DFT results

Crystal; System; Theory; Remark; Core-level O 1s binding energy (from the vacuum level of the adsorbate-free surface, calibrated to one measured line) [eV]; Core-level O 1s binding-energy shift (relative to the substrate's own line) [eV]
clean (10-10) surface of wurtzite ZnO; "surface O atom (bonded to 2 Zn, and to Si of the adsorbate; 0.5 Å above the adsorbate-free surface's top heavy atom) beside the adsorbed product of the step SiH3* → SiH2* + H* (earlier: SiH3(NiPr2) dissociates at its bond to NiPr2), coverage 0.75 per nm²"; PBEsol ΔSCF on r²SCAN+rVV10 geometries; "its lab check passed, but had no case like this; the product may have lower forms"; 536.41; 0.79
bare Cu2O(111); "surface O atom (bonded to 2 Cu, and to Si of the adsorbate; 0.8 Å above the adsorbate-free surface's top heavy atom) beside reacted trisilylamine (split into H8NSi3 (on Cu and O) and H (on Cu)), coverage 0.81 per nm²"; PBEsol ΔSCF on r²SCAN+rVV10 geometries; "its lab check passed, but had no case like this; another termination may be more stable; the surface is metastable, as it has a lower form; other products may be lower"; 536.86; 0.85